HSE gives a (110)-oriented TaCuZn2 surface (P4mm, No. 99) (4.0 Å thin film) (remark: doubtful: it includes the strain energy of another functional's geometry) a surface energy γ of 1.6 J/m2.
r²SCAN gives a (11-20)-oriented FeCoPtNi surface (R3m, No. 160) (3.9 Å thin film) a surface energy γ of 2.1 J/m2.
EAM (force field) predicts that a (010)-oriented Zr2Co2Al surface (Immm, No. 71) (13.0 Å thin film) has a surface energy γ of 1.5 J/m2.
PET-MAD-S 1.6 (machine-learned potential) gives a (100)-oriented In2AlSb3 surface (Pmmn, No. 59) (7.5 Å thin film) a surface energy γ of 0.4 J/m2.
DFT-LDA gives the (010) surface of RuIrO4 (Cmmm) (6.3 Å film) (remark: doubtful: it includes the strain energy of another functional's geometry) a surface energy γ of 1.8 J/m2.
HSE predicts that a (001)-oriented Ti2As surface (Pnma, No. 62) (8.1 Å thin film) (remark: doubtful: it includes the strain energy of another functional's geometry) has a surface energy γ of 1.9 J/m2.
GGA-PBEsol predicts that a (110)-oriented MgPtIn surface (F-43m, No. 216) (6.7 Å thin film) has a surface energy γ of 1.0 J/m2.
r2SCAN+D3(BJ)-ATM gives a (100)-oriented AgCuS surface (Pnma, No. 62) (4.0 Å thin film) a surface energy γ of 0.8 J/m2.
GGA-PBEsol predicts that the (010) surface of KNaC2 (Pnma) (10.9 Å film) has a surface energy γ of 0.4 J/m2.
EAM (force field) gives a (110)-oriented Ni2AgCu5 surface (Pmm2, No. 25) (10.4 Å thin film) a surface energy γ of 1.4 J/m2.
PET-OMAD-S (machine-learned potential) predicts that a (001)-oriented BaCa2Sn surface (Cmcm, No. 63) (9.0 Å thin film) has a surface energy γ of 0.5 J/m2.
r²SCAN predicts that a (001)-oriented BaSnS3 surface (Pnma, No. 62) (14.5 Å thin film) has a surface energy γ of 0.6 J/m2.
SG4 predicts that the (101) surface of Nb5Se4 (I4/m) (9.7 Å film) (remark: doubtful: it includes the strain energy of another functional's geometry) has a surface energy γ of 1.6 J/m2.
r²SCAN predicts that a (010)-oriented BaVS3 surface (Cmc21, No. 36) (5.7 Å thin film) (remark: doubtful: this method may have relaxed the cell to another structure than the given one) has a surface energy γ of 0.4 J/m2.
GGA-PBEsol predicts that a (100)-oriented PdCuGa surface (I4mm, No. 107) (7.7 Å thin film) has a surface energy γ of 1.6 J/m2.
MACE-MPA-0 (machine-learned potential) predicts that a (101)-oriented LaInOSe2 surface (P4/nmm, No. 129) (7.8 Å thin film) has a surface energy γ of 0.5 J/m2.